Relaxed structures from a DFT study of interstitial Ga near the interface of amorphous Al2O3 on amorphous InGaZn4O7

They can include metastable forms and reference structures, such as a clean host or a free molecule. Learned potentials proposed many of the starting structures, and made any amorphous part.

A periodic cell (Al104Ga23In22O310Zn88, charge +2, net moment 1 μB), relaxed in HSE06:
547
Lattice="11 11 0 -11 11 0 0 0 25.5228" pbc="T T T"
Zn 3.571 4.382 0.044
Al -7.382 12.357 0.03
Al 3.615 12.35 0.016
Zn 3.578 15.403 0.035
Zn 0.553 1.352 0.176
O -2.442 7.756 0.164
Zn 0.555 12.349 0.158
O -5.482 14.885 0.165
O 5.52 14.889 0.156
O -2.432 18.783 0.17
Al -0.314 4.589 0.323
Zn 2.252 6.952 0.334
Al -0.314 15.608 0.337
Zn 2.247 17.975 0.342
Zn -0.485 7.899 0.434
Zn -5.911 8.642 0.354
Zn 5.092 8.642 0.367
Zn -0.476 18.931 0.416
Ga -4.357 11.497 0.49
Ga 6.641 11.51 0.497
In -3.429 5.826 0.642
O -4.003 9.727 0.561
O 7.005 9.743 0.569
In -3.421 16.84 0.663
O -7.798 8.848 0.759
O 3.2 8.835 0.765
O 2.994 5.609 1.424
O -4.988 7.202 1.404
O 6.01 7.209 1.418
Zn -2.383 13.303 1.397
Zn 8.619 13.302 1.41
O 2.999 16.622 1.419
O -7.045 12.874 1.688
O 3.964 12.855 1.677
O -0.571 1.556 1.818
O -0.565 12.565 1.804
O -3.23 3.986 2.046
O -0.139 4.478 2.108
O 0.859 7.599 2.101
In -3.262 8.448 2.097
In 7.742 8.455 2.1
O -4.129 12.356 2.098
O 6.87 12.363 2.105
O -3.228 14.982 2.053
O -0.13 15.492 2.118
O 0.872 18.609 2.086
In 5.724 14.198 2.248
In -5.272 14.192 2.253
Zn 4.462 6.52 2.37
Zn 4.47 17.524 2.366
O -2.341 17.59 2.549
Zn 1.355 5.701 2.56
O -2.341 6.591 2.551
Zn -8.623 8.895 2.593
Zn 2.366 8.883 2.592
Zn 1.37 16.709 2.564
Zn -0.316 10.898 2.739
Zn 10.692 10.892 2.765
O -1.469 9.355 2.931
O -1.47 20.346 2.949
O -9.327 10.681 3.028
O 1.672 10.681 3.015
Ga -7.943 11.961 3.032
Ga 3.06 11.961 3.024
Zn 0.327 2.795 3.147
Zn 0.333 13.796 3.142
O -6.127 15.869 3.296
O 4.878 15.874 3.298
Zn -0.521 7.69 3.534
Zn -0.513 18.676 3.514
In -2.069 4.824 3.626
O -7.201 7.908 3.614
O 3.784 7.902 3.622
O -4.045 9.575 3.63
O 6.95 9.562 3.64
In -2.062 15.82 3.627
O 2.168 2.434 3.793
O -6.607 11.008 3.836
O 4.387 11.006 3.843
Zn -4.695 11.631 3.843
Zn 6.299 11.63 3.842
O 2.176 13.434 3.789
O 5.53 13.532 4.35
O 1.947 5.455 4.439
Zn -5.71 8.93 4.439
Zn 5.279 8.924 4.433
O -5.461 13.53 4.35
O 1.956 16.451 4.441
In 3.434 3.853 4.601
Ga -2.36 10.004 4.578
Ga 8.64 9.979 4.594
In 3.444 14.853 4.606
O -0.804 3.393 4.679
O -0.792 14.396 4.676
Zn -5.245 5.719 4.83
O 10.272 11.136 4.768
O -0.731 11.163 4.751
Zn -5.247 16.7 4.826
O 0.933 19.377 4.848
O 0.927 8.397 4.875
O -1.046 6.309 5.022
Zn 1.055 10.356 5.033
O -1.046 17.311 5.022
Zn 2.598 7.296 5.078
Zn -9.941 10.331 5.074
Zn 2.618 18.298 5.068
O -3.424 5.007 5.278
O 7.661 11.395 5.346
O -3.425 16.004 5.27
O -3.338 11.401 5.363
O 6.334 7.349 5.567
O -4.649 7.363 5.562
In 0.373 4.828 5.728
Zn 4.228 11.446 5.726
Zn -6.749 11.453 5.721
In 0.381 15.822 5.729
O -2.067 8.63 5.77
O -2.089 19.618 5.817
Ga -2.869 6.866 5.892
Zn -1.599 12.523 5.923
Zn 9.399 12.508 5.907
Ga -2.883 17.84 5.9
O 4.62 4.622 6.068
O 4.63 15.631 6.073
O -5.936 9.719 6.202
O 5.044 9.707 6.201
O -8.608 11.181 6.196
O 2.363 11.179 6.205
In -4.566 14.2 6.164
In 6.431 14.219 6.155
In -0.252 7.961 6.59
In -0.238 18.945 6.563
O 1.762 3.551 6.667
O 1.777 14.557 6.681
O 3.246 18.685 6.846
O 3.218 7.68 6.868
Zn -4.378 10.761 6.912
Zn 6.606 10.763 6.875
Zn 1.482 1.625 6.984
O -5.632 12.429 7.021
O 5.355 12.431 7.022
Zn 1.478 12.637 7.011
O 8.164 13.423 7.124
O -2.82 13.458 7.131
Zn -5.682 8.108 7.237
Zn 5.265 8.066 7.203
O 0.539 6.153 7.417
Zn -8.232 9.552 7.436
Zn 2.736 9.557 7.426
O 0.532 17.149 7.414
O -0.324 1.408 7.579
O -0.328 12.43 7.598
O 0.768 20.37 7.588
O -2.295 6.911 7.728
O 0.761 9.325 7.692
O -2.342 17.842 7.739
Zn 4.634 5.068 7.955
Zn 4.655 16.09 7.964
O -4.784 15.007 8.178
O 6.23 15.014 8.183
Zn 2.302 17.763 8.23
Zn 2.271 6.788 8.277
O 6.752 9.653 8.444
Zn -1.307 2.828 8.482
Ga 1.925 3.783 8.514
O -5.418 6.726 8.544
O 5.553 6.71 8.547
O -4.256 9.609 8.464
Zn -1.318 13.84 8.541
Ga 1.947 14.8 8.53
Zn 0.01 10.805 8.648
Zn -6.783 12.155 8.565
Zn 4.197 12.153 8.561
Zn 0.038 21.785 8.636
Zn -3.714 5.649 8.729
Zn 6.937 13.301 8.727
Zn -4.028 13.325 8.768
Zn -3.724 16.576 8.795
Zn -0.76 5.741 8.936
O -7.185 10.275 8.935
O 3.798 10.265 8.924
O -8.478 13.071 8.887
O 2.535 13.088 8.908
Zn -0.767 16.71 8.948
O 3.07 5.067 9.113
In 8.253 8.438 9.098
O 3.1 16.077 9.124
O -2.235 4.472 9.217
In -2.69 8.483 9.184
O -2.227 15.461 9.342
O 0.339 3.96 9.39
O 0.372 14.988 9.422
O 9.449 10.061 9.65
O -1.54 10.123 9.709
O -5.347 12.416 9.925
O 5.671 12.366 9.916
O 2.386 18.662 9.876
O 2.406 7.584 9.986
Zn 5.662 10.225 10.029
Zn -5.327 10.213 10.093
O -2.474 13.038 10.07
O 8.55 13.024 10.068
O -0.579 7.073 10.325
O -9.895 10.91 10.293
O 1.146 10.946 10.264
O -0.55 18.102 10.284
O -3.454 7.041 10.45
Zn -5.454 7.221 10.421
Zn 5.445 7.172 10.399
O -3.531 18.067 10.46
In -8.165 9.551 10.685
In 2.778 9.561 10.656
Ga 8.458 11.299 10.674
Ga -2.468 11.377 10.836
Ga -2.625 3.741 10.901
In -8.857 12.622 10.955
In 2.139 12.648 10.987
Ga 1.044 7.201 11.139
Ga -2.588 14.676 11.087
Ga 1.103 18.203 11.067
Zn 3.339 5.073 11.187
O 4.754 8.808 11.154
Zn 3.476 16.049 11.224
O -6.237 8.789 11.251
Zn -0.293 20.834 11.332
Zn 0.319 4.272 11.353
Zn -0.268 9.943 11.369
O -3.884 10.437 11.396
O 7.103 10.365 11.384
Ga 5.405 13.388 11.411
Ga -5.622 13.501 11.362
O 6.639 14.773 11.44
O -4.413 14.925 11.356
Zn 0.4 15.371 11.38
O 3.715 14.118 11.53
O -7.344 14.162 11.492
Zn -2.024 17.958 11.72
O -1.474 4.821 11.819
Zn -2.023 6.902 11.835
O 3.462 11.235 11.829
O -7.507 11.262 11.786
O -1.405 15.918 11.842
O -6.045 6.07 11.971
O 1.182 8.804 12.03
O 1.207 19.771 12.022
O 0.633 2.5 12.101
O 1.55 5.641 12.084
O 4.794 6.097 12.116
O 1.72 16.724 12.068
O 9.563 11.252 12.166
O -1.213 11.435 12.161
O 0.748 13.642 12.171
O -1.641 8.686 12.619
O -1.53 19.629 12.665
Zn -4.559 5.196 12.832
Zn -4.473 16.305 12.763
Zn 5.216 8.322 12.884
O -2.543 13.637 12.874
Ga -0.851 1.74 12.986
Zn -6.246 7.803 12.984
Zn -3.288 9.592 13.021
Zn 7.991 9.831 13.061
O -5.394 12.671 13.129
Ga -0.811 12.974 13.114
O 5.623 12.558 13.152
O -2.369 2.755 13.284
Al -6.875 11.504 13.378
Al 4.09 11.475 13.421
O -2.995 6.108 13.644
O -2.972 17.257 13.605
Zn 0.002 8.69 13.665
Zn 0.106 19.553 13.686
Zn -1.61 4.713 13.801
Zn -1.291 16.294 13.78
O 3.025 18.532 13.89
O 2.658 7.333 14.032
Al 2.046 17.051 14.036
Al 1.415 5.754 14.056
Ga 4.145 6.245 14.104
O -4.628 8.283 14.134
O 6.637 8.566 14.134
Ga -3.873 13.419 14.101
Zn -6.677 14.172 14.059
Zn 4.311 14.188 14.098
Zn 1.48 2.559 14.207
O 3.013 4.685 14.22
O -0.019 6.845 14.176
O -7.851 12.661 14.173
Ga 7.124 13.257 14.235
Zn 1.58 13.671 14.155
O 0.216 4.216 14.309
O 4.275 9.854 14.306
O -6.753 9.988 14.338
O 3.185 12.587 14.328
O -4.787 15.087 14.344
O 2.747 15.399 14.251
O 0.267 17.654 14.252
O 0.183 12.266 14.433
O -0.465 14.739 14.405
O 6.194 14.95 14.404
O 0.034 1.262 14.464
O -3.814 10.655 14.605
O 7.243 10.92 14.645
O 1.258 9.688 14.85
O 1.266 20.671 14.816
Al -8.127 8.929 14.948
Al -3.396 7.249 14.966
Al 2.786 8.836 14.958
Al -3.338 18.34 14.969
Al -5.202 9.749 15.263
Al 5.876 9.882 15.296
Al -10.629 11.005 15.586
Al 0.348 11.029 15.577
O -3.206 12.917 15.767
Al -0.251 6.853 15.94
O -1.946 7.859 15.873
O -1.319 10.45 15.939
O 7.912 12.968 15.943
O -1.891 18.774 15.884
O 1.326 5.758 16.014
O 4.335 5.789 16.007
O 9.717 10.394 15.992
Al -2.911 11.206 15.982
O 4.37 16.677 16.018
O 1.883 17.02 16.001
O 1.845 3.195 16.127
Al 8.207 11.258 16.085
Al -0.218 14.766 16.116
Al 5.869 15.727 16.083
Al -4.973 15.777 16.066
Al 0.248 17.718 16.074
Al 0.255 4.249 16.157
Al 3.142 4.367 16.217
O 4.538 14.211 16.193
O -6.295 14.314 16.188
Al 2.971 15.419 16.162
O -4.272 17.454 16.15
O -4.094 6.304 16.268
O 1.502 14.24 16.274
O -1.201 5.411 16.392
O 3.124 8.305 16.6
O -7.801 8.425 16.592
O -5.655 11.195 16.556
O 5.295 11.168 16.571
O -0.792 16.416 16.637
O -4.635 8.903 16.715
O 6.432 8.966 16.713
Al -1.307 9.052 17.01
O -3.506 15.222 16.975
Al -1.233 19.94 16.997
O -3.764 4.094 17.122
O 0.259 8.212 17.063
O -10.046 11.539 17.06
O 0.818 11.56 17.104
Al 4.736 12.757 17.145
O 0.376 19.211 17.066
Al -6.157 12.803 17.162
O -0.294 3.061 17.288
O -1.155 13.913 17.27
Al 3.486 17.495 17.393
Al 1.455 2.117 17.523
Al -2.63 5.394 17.473
Al 3.566 6.562 17.53
Al -3.015 13.556 17.524
Al 1.573 12.997 17.566
Al -2.294 16.335 17.616
O -3.266 11.026 17.731
Al 7.686 13.467 17.658
Al -4.614 7.499 17.843
Al 6.488 7.479 17.781
Al 1.836 8.621 17.846
O 7.691 11.088 17.787
Al 1.954 19.682 17.846
O 3.122 4.817 17.938
O -7.741 12.595 17.897
O 3.066 15.731 17.94
Al -4.937 10.281 17.985
Al 6.079 10.255 18.025
O 3.221 12.491 17.978
O -4.79 13.398 18.2
O 6.018 13.273 18.315
O -6.007 6.584 18.433
O 5.099 6.557 18.442
O -3.146 17.6 18.505
O -3.275 6.623 18.605
O 2.406 18.203 18.626
O 2.424 7.222 18.671
O -1.542 9.461 18.702
O -1.527 20.468 18.662
O 2.168 10.022 18.825
O 8.959 12.961 18.819
O -8.763 10.057 18.853
O 1.072 13.963 18.941
Al -0.668 3.206 19.032
O -1.854 4.595 18.996
O 1.322 2.932 19.114
O 6.018 8.807 19.084
O -5.065 8.864 19.084
O -2.217 12.921 19.102
Al -0.793 14.069 19.146
Al 8.997 11.206 19.227
Al -7.71 11.433 19.216
O -1.775 15.592 19.172
O -5.926 11.209 19.304
Al -2.07 11.164 19.269
Al 3.294 11.293 19.277
O 5.049 11.078 19.356
Al 2.587 4.2 19.526
Al 2.48 15.211 19.488
Al -5.18 14.117 19.746
Al 5.619 14.139 19.786
O -4.589 4.695 20.055
O 1.157 5.322 20.064
Al -2.8 5.618 20.121
Al 5.227 5.943 20.11
Al -5.821 5.963 20.079
Al -1.013 8.505 20.072
O 3.853 14.116 20.131
O -6.959 14.153 20.106
O -4.49 15.727 20.063
O 1.125 16.303 20.093
O 0.716 19.44 20.143
Al -1.009 19.555 20.072
O 0.714 8.416 20.15
O 10.666 11.29 20.245
Al -2.8 16.653 20.176
O -0.343 11.268 20.276
Al 2.018 17.977 20.34
Al 2.014 6.974 20.362
Al 1.145 10.148 20.436
Al -9.806 10.169 20.42
O -1.652 6.984 20.455
O 7.777 10.951 20.536
O -1.708 18.058 20.466
O 3.598 5.593 20.636
Al -5.993 8.667 20.578
Al 5.06 8.661 20.581
O -3.262 10.817 20.562
O 3.561 16.598 20.642
Al -4.912 11.361 20.848
O 2.423 11.396 20.806
O -8.558 11.455 20.781
O -0.494 3.075 20.892
Al 6.096 11.384 20.895
O 3.329 8.346 20.983
O -7.714 8.353 20.98
O -0.461 14.023 20.975
O -5.168 7.188 21.187
O 5.876 7.176 21.203
O -5.039 13.085 21.168
O 5.816 13.091 21.175
Al 0.598 4.361 21.4
Al 0.573 15.36 21.445
Al -0.248 1.48 21.639
O -1.503 9.184 21.641
O -5.725 10.014 21.648
O -1.503 20.24 21.637
O 5.325 9.995 21.674
Al -0.262 12.422 21.7
Al -6.7 13.652 21.846
Al 4.15 13.655 21.887
O 2.218 3.786 22.031
O -2.625 5.538 21.997
O -2.602 16.572 22.033
O 1.851 6.647 22.145
O 2.194 14.753 22.069
O 1.828 17.651 22.141
Al -1.98 7.289 22.177
Al -2.61 10.486 22.233
Al 8.417 10.554 22.214
Al -1.977 18.327 22.198
O -10.06 10.112 22.348
O 0.917 10.081 22.37
Al 3.298 5.343 22.516
O -1.78 12.125 22.529
O 9.251 12.183 22.523
Al 3.28 16.362 22.517
Al 2.323 11.31 22.603
Al -8.648 11.355 22.564
Al -8.033 8.089 22.749
Al 2.991 8.072 22.753
O 3.919 12.149 22.797
O -7.028 12.169 22.755
O -6.264 15.1 22.82
O 4.691 15.098 22.828
O 1.069 1.659 22.903
O -0.195 4.806 22.944
O -3.37 7.925 23.004
O 7.636 7.945 23.028
O -4.168 11.318 23.006
O 6.841 11.363 22.966
O 1.054 12.619 22.959
O -0.208 15.828 22.974
Al -5.035 7.23 23.077
Al 5.984 7.231 23.101
O -6.799 6.849 23.163
O 4.224 6.833 23.167
Al -2.034 4.587 23.32
O -0.568 7.485 23.257
O -0.56 18.532 23.256
Al -0.398 9.299 23.38
Al -5.935 10.581 23.378
Al 5.06 10.57 23.389
O -3.436 14.395 23.402
O 7.552 14.399 23.39
Al -2.039 15.599 23.35
Al -0.387 20.348 23.364
O 3.251 9.841 23.48
O -7.752 9.872 23.476
Al -3.115 12.668 23.54
Al 7.903 12.688 23.549
Al 0.818 6.357 23.644
Al 0.811 17.381 23.649
Al 1.649 3.287 23.758
Al 1.633 14.291 23.791
O -2.041 9.941 23.892
O 8.958 9.987 23.882
Al -4.947 15.229 24.012
Al 6.037 15.227 23.99
O 2.286 5.102 24.087
O -5.249 8.877 24.071
O 5.754 8.885 24.088
O 2.274 16.114 24.093
O -4.477 5.888 24.204
O 1.934 7.871 24.211
O -4.456 16.889 24.224
O 1.926 18.893 24.212
Al -3.306 8.885 24.545
Al 7.709 8.916 24.551
O -7.985 13.741 24.746
O 3.001 13.751 24.773
Al -8.882 9.592 24.994
Al 2.111 9.565 25.001
O 0.397 3.174 25.087
O -1.92 4.751 25.102
O 0.291 9.529 25.087
O -5.958 11.418 25.077
O 5.05 11.419 25.071
O 0.381 14.184 25.102
O -1.924 15.76 25.127
O 0.294 20.569 25.073
O -2.992 12.48 25.262
O 8.008 12.488 25.268
O 0.347 6.155 25.413
O 0.338 17.175 25.414
O -8.827 11.334 25.506
O 2.171 11.319 25.482
